Computed values

1. gas-phase reaction SnMe(NMe2)3 + H2O → Sn(NMe2)3(OH) + CH4: CCSD(T)//PBE0-D3(BJ) (remark: not checked against measurements) ΔH(298 K) of reaction -42.4 kJ/mol
2. clean TiN (100) facet, reaction Ru(dmbd)(CO)3 → Ru(CO)3* + dmbd* (Ru(dmbd)(CO)3 = tricarbonyl(2,3-dimethylbutadiene)ruthenium) at a full inhibitor layer of ethanol (bound by EtOH → C2H5O* + ½ H2; 6.7 per nm²), less one molecule per cell,, slab cell with a surface area of 1.78 nm²: rev-vdW-DF2//r2SCAN+rVV10 (remark: not checked against measurements; a structure isn't fully relaxed; from a constrained structure, not a true saddle) ETS − E(separated reactants) 1.97 eV, change in transition-state energy on inhibition, inhibited minus uninhibited, most favourable site on each surface 2.46 eV
3. Si(110), with one H on each top Si atom, etch step (*Si)(*SiH)SiF2 + HF(g) + NH3(g) → (*SiH)SiF3 + *SiH + NH3(g) (HF breaking the Si-Si back bond, with NH3 as the proton's relay; once the site has reacted with 1 HF), 1.25 nm² cell: transition-state theory on r2SCAN+rVV10 (remark: this method missed its lab check on barriers) log10 of the rate constant of crossing the barrier in s⁻¹ (from an intermediate, 25 °C) 8.3, log10 of the rate constant of crossing the barrier in s⁻¹ (from an intermediate, 250 °C) 10.2, log10 of the rate constant of crossing the barrier in s⁻¹ (from an intermediate, 600 °C) 11.1
4. Ru(0001) slab with H adatoms in threefold fcc sites at full monolayer coverage, C atom (in C11H24N3Zr, which has no bond to the surface; bonded to 3 H and N; C-N 1.45 Å; one of 5 alike) of reacted ZrCp(NMe2)3 (turned into C11H24N3Zr (with H from the slab, with no bond to the surface)), adsorbed at a surface density of 0.99 × 10¹⁴ per cm²: PBEsol ΔSCF on r2SCAN+rVV10 geometries (remark: not checked against measurements; other products may be lower; the hole is probably overscreened in this small cell; a charge-transfer final state, so the main line may lie higher) shift in carbon 1s binding energy from that of carbon bonded to 3 H and N in gaseous cyclopentadienyl tris(dimethylamino)zirconium, after addition of the adsorbate-free surface's work function 0.66 eV
5. amorphous-phase InGaZnO4, Zn atom (bonded to 3 O and 1 H; to 4 O without the defect; 1.57 Å from the defect) at an O vacancy holding one H (charge -1; as H on metal; the missing O was bonded to 2 Ga and 1 Zn; nearest metals Zn at 1.6 Å, Ga at 1.8 Å, Ga at 1.9 Å, Zn at 3.2 Å and In at 3.3 Å): HSE06 on r2SCAN geometries (remark: such values missed their lab check; a learned potential made the glass; it may ionize in a larger cell; metals trap two of the electrons, and in HSE06 such forms are almost never as stable as charge +1) ⁶⁷Zn C_Q 18.8 MHz
6. As2Se3 [C2/m], Cu interstitial defect, Δμi = 0 for all elements, relative to the elemental phases: rev-vdW-DF2 with HSE06 band edges (remark: a lower state may be missing; not checked against measurements) formation energy (EF = Eg/2) 0.44 eV, ground-state defect charge for EF − EV = Eg/2 1 e
7. free-standing ZrO2 slab (parent phase: polar orthorhombic Pca21, orientation: (010), cation layers: 2), bare slab, polar direction along c: r2SCAN+rVV10 (remark: not checked against measurements; the film left that phase as it relaxed, and what it became depends on the search; the k-mesh can miss a band edge) IP (average of both sides) 7.46 eV, average electron affinity (EA) of the top and bottom surfaces 3.02 eV, theoretical band gap (counting any surface states) 4.43 eV
8. the reactant complex of the gas-phase reaction Si(CH3)3(N(CH3)2) + Si(OOH)(OSiH3)3 → Si(CH3)3(OOSi(OSiH3)3) + HN(CH3)2, singlet; second reactant: a molecular model of a hydroperoxide; surface modeled: silica: PBE0-D3(BJ)//ωB97X-D3(BJ) (remark: not checked against measurements) enthalpy relative to the separated reactants at 298 K -57.4 kJ/mol
9. CsCl-structured RhAl(110) dosed with 8.0 H atoms per nm² at random positions and annealed, mean of 2 realizations, slab cross-section 100 Å²: r²SCAN avg. Al-H bond length, deposit–substrate 1.92 Å, avg. Rh-H bond length, deposit–substrate 1.77 Å
10. As replacing Si at the coincidence heterointerface of CoSi(001) in the B20 structure and the Ti-terminated (111) face of TiN, area per solute 1.15 nm², supercell with 6:15 surface cells, rotation angle 0°, in-plane strains in TiN of 1.5% and -2.4%: r²SCAN (remark: not checked against measurements; an idealized interface, with no sites tried inside the TiN; the host has moments that may be an artifact; the interface was relaxed in a higher electronic state; the conductor would break within itself first) free-surface segregation energy from a substitutional site in bulk CoSi (negative if bound), solute on the CoSi fracture surface -1.74 eV
11. interstitial H near Si3N4-covered polar faces of GaN, 5.4 Å into the GaN from interface 2, the N face, (000-1), of GaN against Si3N4, bonded to 1 Ga + 1 N at charge +1, bonded to 3 Ga at charge -1, Fermi level at the VBM of GaN, against H2 molecules: HISS (remark: one site in one model; not checked against measurements) formation energy (q = +1) -1.08 eV, formation energy (q = -1) 5.38 eV
12. gas-phase ion-pair formation e⁻ + GeMeF2 → GeF2⁻ + CH3⁺ + e⁻: CCSD(T)//ωB97X-D3(BJ) (remark: not checked against measurements) thermodynamic threshold (T = 0 K) 10.08 eV
13. isolated neutral Zn–Sr atom pair, lowest state identified, atoms colliding head-on, vs. initial relative kinetic energy: scalar-relativistic ωB97M-V (remark: not checked against measurements) distance of closest approach at 1000 eV 0.606 Å, distance of closest approach at 3000 eV 0.4215 Å
14. bare NiSi(010), in the setting Pnma, whose b is the shortest axis, surface Si atom (bonded to H, 4 Ni and Si; 0.2 Å above the adsorbate-free surface's top heavy atom) beside reacted HCl (split into Cl (on Si) and H (on Si)), coverage 0.89 per nm²: r2SCAN+rVV10 (remark: the thin slab distorts; the surface is metastable, as it has a lower form; other products may be lower) Si-H bond distance 1.50 Å, shortest Si-Ni bond distance 2.27 Å, longest Si-Ni bond distance 2.45 Å, Si-Si bond distance 2.47 Å
15. gaseous Sn(tBu)(NMe2), name: (tert-butyl)(dimethylamido)tin: r2SCAN-D4//ωB97X-D3(BJ) (remark: not checked against measurements) first vertical ionization energy 7.18 eV, ionization energy (adiabatic) 6.74 eV, vertical EA 0.46 eV, adiabatic electron affinity 0.76 eV, vertical detachment energy (VDE) of the anion 1.28 eV
16. SiMe3(NHSiMe3) adsorbed on bare Rh(111), not dissociated, surface concentration 1.01E14 cm-2: r2SCAN+rVV10 (remark: at best metastable, as a reacted form is lower in r2SCAN+rVV10) Q_Bader(adsorbate), net 0.04 e, adsorption-induced work function change -0.91 eV